Q: What does r2SCAN+rVV10 give for Zr(NEtMe)4 adsorbed on hydroxylated bixbyite In2O3(111), with 3.4 bridging OH per nm² (molecular adsorption, coverage 0.56 nm⁻²) (remark: at best metastable, as a reacted form is lower in r2SCAN+rVV10; a bond of the surface opens)?
A: The shortest bond from adsorbate N to surface In is 2.42 Å, the shortest bond from adsorbate Zr to surface O is 2.17 Å, the shortest hydrogen bond (O-H···N, from the surface's H to the acceptor) is 1.67 Å, the largest change in Zr-N bond length on adsorption is 0.298 Å, the largest change in C-N bond length on adsorption is 0.030 Å and the largest change in C-H bond length on adsorption is -0.015 Å.

Task: estimate the r2SCAN+rVV10 result for HNMe2 adsorbed on InP(100)-(2×2), ending in P dimers with one H each (coverage 0.72 per nm², intact).
Answer: shortest bond from adsorbate N to surface In 2.58 Å and largest change in C-N bond length on adsorption 0.015 Å